InAl3N2As2 (P3m1), +3.6% shear strain between [1-100] and [11-20] | r2SCAN | lowest optical phonon at the zone centre (negative if imaginary): 58.65 cm⁻¹
Pt$_{3}$Nb (Pm$\bar{3}$m) | LDA | formation energy: -0.54 eV per atom
Mg4RhAg (P4/mmm) | PBEsol (remark: without LO-TO splitting) | highest zone-center phonon frequency: 338 cm⁻¹
B19 TiPd (Pmma) | rMS-RPBEl | formation energy: -0.61 eV per atom
Al2SeS (R3m), on the lattice of In2SeS | HSE06 | calculated band gap: 0.51 eV
Au$_{4}$Mn (I4/m), at the lattice parameters of TiAu$_{4}$ | HSE06 | density of states within about 0.2 eV of the Fermi level: 0.237 states/eV per atom | spin polarisation near the Fermi level: -3.67 % | largest spin moment on one atom: 4.511 μB [measured: unstrained Au4Mn (I4/m): ordered moment 4.15 μB (for Mn, ordered alloy)]
AlPt$_{2}$La (R$\bar{3}$m) | PBEsol | calculated band gap: 0.00 eV
indium niobate (InNbO$_{4}$) (C2/m) | HSE06 | calculated smallest direct gap: 5.610 eV